Task: estimate the DFT (PBEsol) result for a Pb atom occupying an In lattice site ($\mathrm{Pb_{In}}$) in tetragonal InNbTa [#107] (substituted fraction x = 1/9).
Answer: density of electronic states g(E) within roughly 0.4 eV on either side of the Fermi level 0.758 states/eV per atom

Task: estimate the SOGGA result for Sn2SSeTe2 [C2/m].
Answer: density of electronic states g(E) within roughly 0.4 eV on either side of the Fermi level 0.318 states/eV per atom

Q: What does N12 give for Ca3Pd2Ag7 [R-3m]?
A: The density of electronic states g(E) within roughly 0.4 eV on either side of the Fermi level is 0.425 states/eV per atom.

Task: estimate the DFT (PBEsol) result for a Nb atom occupying a Zr lattice site ($\mathrm{Nb_{Zr}}$) in hexagonal CGeHfZr [#187] (substituted fraction x = 1/8).
Answer: density of electronic states g(E) within roughly 0.4 eV on either side of the Fermi level 0.359 states/eV per atom

Task: estimate the HSE06 hybrid DFT result for orthorhombic NiScSi$_3$ [#65].
Answer: density of electronic states g(E) within roughly 0.4 eV on either side of the Fermi level 0.199 states/eV per atom

Q: What does r2SCAN meta-GGA give for a Ta atom occupying a Ca lattice site ($\mathrm{Ta_{Ca}}$) (14-fold site) in monoclinic Ca$_8$Mg$_4$Sr [#12] (substituted fraction x = 1/16)?
A: The density of electronic states g(E) within roughly 0.4 eV on either side of the Fermi level is 1.037 states/eV per atom.

Task: estimate the DFT-LDA result for a neutral Ga vacancy (site 3 of 3) in Sc2RhGa8 [Cmmm] (33-atom cell).
Answer: density of electronic states g(E) within roughly 0.4 eV on either side of the Fermi level 0.368 states/eV per atom

Q: What does mBEEF give for a neutral Fe-site vacancy ($\mathrm{V_{Fe}}$) (site 6 of 6) in orthorhombic Fe$_{14}$GaMn [#65] (32-site supercell)?
A: The density of electronic states g(E) within roughly 0.4 eV on either side of the Fermi level is 0.853 states/eV per atom, the spin polarisation near the Fermi level is -55.16 %, the net spin magnetic moment per cell is 77.51 μ_B and the highest spin moment of any atom is 3.486 μ_B.

Q: What does r2SCAN meta-GGA give for a C atom occupying a N lattice site ($\mathrm{C_{N}}$) (site 2 of 3) in triclinic Hf$_5$N$_5$Sc [#2] (substituted fraction x = 1/15)?
A: The density of electronic states g(E) within roughly 0.4 eV on either side of the Fermi level is 0.304 states/eV per atom.

Q: What does r2SCAN meta-GGA give for a neutral Co-on-Si antisite in Y3CoAl3Si2 [P31m] (27-atom cell)?
A: The density of electronic states g(E) within roughly 0.4 eV on either side of the Fermi level is 0.392 states/eV per atom.

Q: What does DFT (PBEsol) give for Nb12AlSi5C6 [P-62m] (remark: doubtful: the average over energy may be far from the value at the Fermi level itself, and can even change the other way)?
A: The density of electronic states g(E) within roughly 0.4 eV on either side of the Fermi level is 0.398 states/eV per atom.

Task: estimate the r2SCAN meta-GGA result for a Sb atom occupying a Si lattice site ($\mathrm{Sb_{Si}}$) in A15 Cr$_3$Si (substituted fraction x = 1/8).
Answer: density of electronic states g(E) within roughly 0.4 eV on either side of the Fermi level 0.685 states/eV per atom

Q: What does optB88-vdW give for cubic IrW$_3$ [#223]?
A: The density of electronic states g(E) within roughly 0.4 eV on either side of the Fermi level is 1.014 states/eV per atom.

Q: What does LAK give for tetragonal Ir$_2$MgTa [#123]?
A: The density of electronic states g(E) within roughly 0.4 eV on either side of the Fermi level is 0.477 states/eV per atom.

Task: estimate the HSE06 hybrid DFT result for trigonal C$_7$Mo$_3$Nb$_2$W$_2$ [#156].
Answer: density of electronic states g(E) within roughly 0.4 eV on either side of the Fermi level 0.274 states/eV per atom

Q: What does r2SCAN+rVV10 give for tetragonal Al$_5$Co$_2$Ni$_2$Pt [#99]?
A: The density of electronic states g(E) within roughly 0.4 eV on either side of the Fermi level is 0.450 states/eV per atom.

Q: What does HSE06 hybrid DFT give for a Ge atom occupying a Si lattice site ($\mathrm{Ge_{Si}}$) (site 2 of 3) in orthorhombic Ca$_2$PdPt$_3$Si$_4$ [#21] (substituted fraction x = 1/12)?
A: The density of electronic states g(E) within roughly 0.4 eV on either side of the Fermi level is 0.354 states/eV per atom.

Task: estimate the r2SCAN-L result for Ga substituting for Al (site 1 of 2) in YNi2Al3 [P6/mmm] (1 in 18).
Answer: density of electronic states g(E) within roughly 0.4 eV on either side of the Fermi level 0.459 states/eV per atom

Task: estimate the HSE06 hybrid DFT result for a Fe atom occupying a Pt lattice site ($\mathrm{Fe_{Pt}}$) in orthorhombic PtTa [#51] (substituted fraction x = 1/16).
Answer: density of electronic states g(E) within roughly 0.4 eV on either side of the Fermi level 0.580 states/eV per atom

Task: estimate the DFT (PBEsol) result for a neutral Ru antisite on the Al site ($\mathrm{Ru_{Al}}$) in cubic Al$_{12}$Ru [#204] (26-site supercell).
Answer: density of electronic states g(E) within roughly 0.4 eV on either side of the Fermi level 0.347 states/eV per atom

Task: estimate the r2SCAN+SOC result for a neutral Pd-site vacancy ($\mathrm{V_{Pd}}$) in tetragonal In$_5$PdZr [#123] (28-site supercell).
Answer: density of electronic states g(E) within roughly 0.4 eV on either side of the Fermi level 0.440 states/eV per atom

Task: estimate the vdW-DF-C09 result for SrCa3Pt2Pd [R3m].
Answer: density of electronic states g(E) within roughly 0.4 eV on either side of the Fermi level 0.304 states/eV per atom and ΔH$_{mix}$ relative to Ca$_4$Pt$_2$Pd (R$\bar{3}$m) and Sr$_4$Pt$_2$Pd (R$\bar{3}$m) 0.465 meV/atom

Task: estimate the r2SCAN+SOC result for a neutral Ba-site vacancy ($\mathrm{V_{Ba}}$) in tetragonal Ba$_4$IrSr$_5$ [#139] (30-site supercell).
Answer: density of electronic states g(E) within roughly 0.4 eV on either side of the Fermi level 1.111 states/eV per atom

Q: What does HSE06 hybrid DFT give for orthorhombic Ag$_3$SiTe$_4$ [#31]?
A: The density of electronic states g(E) within roughly 0.4 eV on either side of the Fermi level is 0.415 states/eV per atom.